Task: estimate the rev-vdW-DF2 result for adsorbed IrF₃ on Ir(100).
Answer: shortest adsorbate-surface Ir-Ir bond length 2.68 Å, d_min(F–Ir), adsorbate F to surface Ir 2.14 Å and r_max(Ir–F), adsorbate-internal bonds 2.02 Å